DFT results

compound, symmetry, theory, result
rhombohedral Ir2Nb3Ti3, R32, r2SCAN, states at Fermi level with spin-orbit coupling 0.61 per eV per atom; cohesive energy with spin-orbit coupling 6.31 eV/atom
cubic Ga16Ir7Sc6, Fm-3m, r2SCAN, states at Fermi level with spin-orbit coupling 0.38 per eV per atom
Pd4Au3In4, Immm, r2SCAN, states at Fermi level with spin-orbit coupling 0.29 per eV per atom
monoclinic Ba3Ir2Zn, P21/c, r2SCAN, states at Fermi level with spin-orbit coupling 0.42 per eV per atom
trigonal O8RbTeV2, P-3, r2SCAN, states at Fermi level with spin-orbit coupling 0.34 per eV per atom
tetragonal O9Sr2Ta5, P4/mmm, r2SCAN, states at Fermi level with spin-orbit coupling 0.13 per eV per atom
tetragonal Ge2SbSc4, I-42d, r2SCAN, states at Fermi level with spin-orbit coupling 0.63 per eV per atom
orthorhombic AsAu2Ba6, Pnnm, r2SCAN, states at Fermi level with spin-orbit coupling 0.86 per eV per atom